Simulation summary

Compound & Symmetry & System & Method & Remark & Result \\
\hline
SiC & F-43m & interstitial O at the Si core of the 90° Shockley partial, Burgers vector 1/6⟨112⟩, line along ⟨110⟩, glide plane (111), core structure: glide set, with the double-period reconstruction, one defect per 12.3 Å of line & HSE06 on r2SCAN geometries & the same calculation in r2SCAN missed its lab check in Si & binding energy to the dislocation (positive if they attract, charge 0) 3.46 eV \\
AsGa & F$\bar{4}$3m & Ga-site Mg at the Ga-core Frank partial dislocation of vacancy character, Burgers vector b = 1/3⟨111⟩, dislocation line ∥ ⟨110⟩, stacking fault plane (111), most stable core found, defect spacing along the line 16.0 Å & HSE06 on r2SCAN geometries & the same calculation in r2SCAN missed its lab check in Si; includes the potential of a charged line, which depends on the cell & binding energy to the dislocation (positive if they attract, charge -1) 0.68 eV \\